r2SCAN+rVV10 predicts that beta-tellurium(I) iodide has a min. optical phonon freq. (Γ point) of 31 cm^-1, a highest zone-centre vibrational frequency including the LO shift of 177 cm^-1 and a mean polar phonon frequency of 56 cm^-1. r2SCAN+rVV10 gives VO<sub>2</sub>F (vanadium dioxide fluoride) (No. 9) a min. optical phonon freq. (Γ point) of 111 cm^-1 and a highest zone-centre vibrational frequency including the LO shift of 1025 cm^-1. r2SCAN+rVV10 predicts that YOBr (P4/nmm) has a min. optical phonon freq. (Γ point) of 79 cm^-1, a highest zone-centre vibrational frequency including the LO shift of 600 cm^-1 and a smallest principal static dielectric constant of 6.04. r2SCAN+rVV10 predicts that LiGaCl<sub>4</sub> (lithium tetrachlorogallate) (No. 82) has a min. optical phonon freq. (Γ point) of 70 cm^-1, a highest zone-centre vibrational frequency including the LO shift of 410 cm^-1 and a mean polar phonon frequency of 150 cm^-1. r2SCAN+rVV10 predicts that CdZnTe<sub>2</sub> (No. 160) has a min. optical phonon freq. (Γ point) of 33 cm^-1 and a frequency of the highest phonon mode of 195 cm^-1. r2SCAN+rVV10 gives Ag<sub>3</sub>NbTe<sub>4</sub> (No. 215) a min. optical phonon freq. (Γ point) of 36 cm^-1 and a highest zone-centre vibrational frequency including the LO shift of 236 cm^-1. r2SCAN+rVV10 predicts that SmSCl (No. 59) has a min. optical phonon freq. (Γ point) of 29 cm^-1, a highest zone-centre vibrational frequency including the LO shift of 349 cm^-1 and a smallest principal static dielectric constant of 6.40. r2SCAN+rVV10 predicts that MgIn<sub>2</sub>Se<sub>4</sub> (magnesium indium selenide) (No. 82) has a min. optical phonon freq. (Γ point) of 67 cm^-1 and a highest zone-centre vibrational frequency including the LO shift of 311 cm^-1. r2SCAN+rVV10 predicts that LaBi<sub>2</sub>S<sub>4</sub>Br (No. 12) has a min. optical phonon freq. (Γ point) of 19 cm^-1, a highest zone-centre vibrational frequency including the LO shift of 297 cm^-1 and a mean polar phonon frequency of 27 cm^-1. DFT (PBE) predicts that Li<sub>3</sub>PtSi (No. 160) has a min. optical phonon freq. (Γ point) of 187 cm^-1 and a highest Γ-point phonon frequency without LO–TO splitting of 479 cm^-1. r2SCAN+rVV10 predicts that TaO<sub>2</sub>I (No. 63) has a min. optical phonon freq. (Γ point) of 37 cm^-1 and a highest zone-centre vibrational frequency including the LO shift of 806 cm^-1. r2SCAN+rVV10 predicts that CsPdTlP2 (Cmcm) has a min. optical phonon freq. (Γ point) of 26 cm^-1 and a highest zone-centre vibrational frequency including the LO shift of 501 cm^-1. r2SCAN+rVV10 gives stillwellite-type strontium borophosphate a min. optical phonon freq. (Γ point) of 45 cm^-1 and a highest zone-centre vibrational frequency including the LO shift of 1272 cm^-1. r2SCAN+rVV10 gives BiSbS<sub>2</sub>I<sub>2</sub> (No. 31) a min. optical phonon freq. (Γ point) of 27 cm^-1, a highest zone-centre vibrational frequency including the LO shift of 328 cm^-1 and a mean polar phonon frequency of 36 cm^-1. r2SCAN+rVV10 gives KBeF<sub>3</sub> (potassium trifluoroberyllate) (No. 62) a min. optical phonon freq. (Γ point) of -18 cm^-1 and a highest zone-centre vibrational frequency including the LO shift of 1031 cm^-1. r2SCAN+rVV10 gives K<sub>6</sub>HgSe<sub>4</sub> (No. 186) a min. optical phonon freq. (Γ point) of 41 cm^-1, a highest zone-centre vibrational frequency including the LO shift of 190 cm^-1 and a mean polar phonon frequency of 110 cm^-1.